DFT results

[RPBE] Si (Fd-3m), ordered alloy with B on 1 of 16 Si sites, neutral Si15B cell of symmetry F-43m, in tension along [111], other stresses relaxed: σ_true (tension, ε = 1%) = 1.51 GPa, σ_true (tension, ε = 2.5%) = 3.75 GPa, σ_true (tension, ε = 5%) = 7.50 GPa, σ_true (tension, ε = 7.5%) = 11.0 GPa, σ_true (tension, ε = 10%) = 14.2 GPa, σ_true (tension, ε = 12.5%) = 16.7 GPa
[DFT-r2SCAN] amorphous InGaZnO_x (In/Ga/Zn molar ratio 2/3/1), Ga atom (bonded to 6 O; 3.78 Å from the defect) at an O vacancy holding one H (charge +1; as H on metal; the missing O was bonded to 2 In and 1 Ga; nearest metals Ga at 1.7 Å, In at 2.1 Å, In at 3.3 Å, In at 3.5 Å and Ga at 3.6 Å) (remark: such values missed their lab check; a learned potential made the glass): nuclear quadrupole coupling constant C_Q of ⁷¹Ga = 5.1 MHz, EFG tensor asymmetry = 0.82
[DFT-HSE06] diamond-cubic Ge (Fd-3m), B on Ge's site next to a vacancy of Ge, at the measured lattice, charge 0, spin 1/2, about Cs symmetry, nucleus: Ge with 3 Ge at 2.47 to 2.54 Å, 3.61 Å from the atom with the most spin, mean of 2 alike (remark: sensitive to the k-mesh): atomic spin population (Voronoi partitioning) = 0.033 electrons, l = 0 projected spin population in the atom's PAW sphere = 0.009 electrons, p-projected spin magnetization within the atom's PAW sphere = 0.007 electrons, d-orbital spin population in the atom's PAW sphere = 0.002 electrons
[HSE06+rVV10 on r2SCAN+rVV10 geometries] one Cu atom on free-standing monolayer graphene with a single C vacancy at 4% biaxial stretching (remark: the same calculation in r2SCAN+rVV10 missed its lab check): maximum binding energy over all sites, relative to the free atom (positive = bound) = 4.68 eV, energy of the transition state for crossing the sheet, with the free atom as zero = -4.14 eV, lowest-energy-site energy with respect to an adatom on the pristine monolayer = -4.30 eV, transition-state energy for passing through the sheet, relative to an adatom on the pristine sheet = -3.75 eV